* rhombohedral GaF₃(011̄2)/rhombohedral RhF₃(011̄2) interface: r2SCAN+rVV10 with HSE06 band edges valence offset (film less substrate) -3.10 eV, conduction offset (film less substrate) 1.46 eV
* WC-type vanadium(III) nitride (#187): DFT-r2SCAN energy given off on taking up solid Ni 0.00 eV per Ni atom, mass that the first step takes up as Ni 0.0 %
* chromium diboride (#166): DFT-r2SCAN density 5.26 g/cm³, energy above competing phases 13 meV/atom, cohesive energy 5.63 eV/atom, states at Fermi level 0.33 per eV per atom; vs lab value: CrB2 (P6/mmm): density 5.22 g/cm³ (pycnometry)
* Pm-3m TmMg(100) on Fm-3m SrO(100), fit 2: r2SCAN+rVV10 (remark: this method failed a lab check: work of separation) work of separation 1.04 J/m²
* In0.5Al0.125Ga0.375As/In0.25Al0.75As0.875Sb0.125 on InP(001): HSE06 with spin–orbit coupling electron barrier from the first layer into the second 0.718 eV, hole barrier from the first layer into the second 0.113 eV, calculated first layer's gap 0.825 eV, calculated second layer's gap 1.66 eV
* P-3m1 PtS2(0001) on Cmc21 Ag2GeS3(100): r2SCAN+rVV10 with HSE06 band edges valence offset (film less substrate) 0.110 eV, conduction offset (film less substrate) -0.311 eV
* C3 Ga3 Lu2 Nb4 (#63): DFT-r2SCAN bulk modulus 148 GPa
* Mo(110)/HfSiO₄(100) interface: r2SCAN+rVV10 with HSE06 band edges electron barrier 2.53 eV
* bilayer with MoSSe on top of ZrSSe: r2SCAN+rVV10 with HSE06 band edges electron barrier from the lower sheet into the upper 1.25 eV
* cubic Al(110)/rhombohedral BaGeF₆(112̄0), lattice match 3: r2SCAN+rVV10 shortest distance across 2.08 Å, interface dipole 0.960 eV
* Pt(001)/LiF(001) interface: r2SCAN+rVV10 with HSE06 band edges electron barrier 7.63 eV
* trigonal SrZn₂P₂(101̄1)/trigonal BaMg₂Bi₂(101̄1): r2SCAN+rVV10 work of separation 0.680 J/m², shortest distance across 2.61 Å, interface dipole -0.0409 eV